DFT results

Cr-substituted GaN in the zinc blende structure, with a Cr cation site fraction of 8.33% (stress-free, one quasi-random Ga44Cr4N48 cell) was studied in HSE06 on r2SCAN+rVV10 geometries (remark: not checked against measurements), where its valence band offset relative to the wurtzite phase (anion-aligned) equals 0.35 eV and its conduction-band offset relative to the wurtzite phase, aligned at the anions equals -0.14 eV. Li+Si co-substituted rocksalt GaN (cation-site fractions: 12.5% Li, 25% Si) (stress-free, one quasi-random Ga30Si12Li6N48 cell) was studied in HSE06 on r2SCAN+rVV10 geometries (remark: not checked against measurements), where its valence band offset relative to the wurtzite phase (anion-aligned) equals -0.53 eV and its conduction-band offset relative to the wurtzite phase, aligned at the anions equals -0.47 eV. strontium and tin co-doped zinc blende AlN, 12.5 at.% Sr and 12.5 at.% Sn on the cation sublattice (stress-free, one quasi-random Al36Sr6Sn6N48 cell) was studied in HSE06 on r2SCAN+rVV10 geometries (remark: not checked against measurements), where its valence band offset relative to the wurtzite phase (anion-aligned) equals -0.38 eV and its conduction-band offset relative to the wurtzite phase, aligned at the anions equals 0.01 eV. zinc blende GaN with Li on 8.33% of the cation sites and Si on 16.7% of the cation sites (stress-free, one quasi-random Ga36Si8Li4N48 cell) was studied in HSE06 on r2SCAN+rVV10 geometries (remark: not checked against measurements), where its valence band offset relative to the wurtzite phase (anion-aligned) equals 0.44 eV and its conduction-band offset relative to the wurtzite phase, aligned at the anions equals -0.18 eV. layered hexagonal (held flat) GaN with Li on 8.33% of the cation sites and Zr on 16.7% of the cation sites (stress-free, one quasi-random Ga36Zr8Li4N48 cell) was studied in HSE06 on r2SCAN+rVV10 geometries (remark: not checked against measurements), where its valence band offset relative to the wurtzite phase (anion-aligned) equals 0.28 eV and its conduction-band offset relative to the wurtzite phase, aligned at the anions equals -0.03 eV. Within HSE06 on r2SCAN+rVV10 geometries, layered hexagonal (held flat) AlN with In on 16.7% of the cation sites and La on 16.7% of the cation sites (stress-free, one quasi-random Al32In8La8N48 cell) (remark: not checked against measurements) is found to have a valence band offset relative to the wurtzite phase (anion-aligned) of 0.26 eV and a conduction-band offset relative to the wurtzite phase, aligned at the anions of -0.10 eV. Mg-Ge co-doped h-BN-like AlN (16.7% Mg, 16.7% Ge of cation sites), constrained to be planar (stress-free, one quasi-random Al32Mg8Ge8N48 cell) was studied in HSE06 on r2SCAN+rVV10 geometries (remark: not checked against measurements), where its valence band offset relative to the wurtzite phase (anion-aligned) equals 0.41 eV and its conduction-band offset relative to the wurtzite phase, aligned at the anions equals -0.08 eV.